According to vdW-DF-C09, BaCu3Ru4O12 (Im-3) (remark: doubtful) has an atomic volume of 10.4 A^3/atom.
According to PET-OMAD-S (machine-learned potential), ordered Ge<sub>1.5</sub>Si<sub>1.5</sub>N<sub>4</sub> (Imm2) has an atomic volume of 9.1 A^3/atom.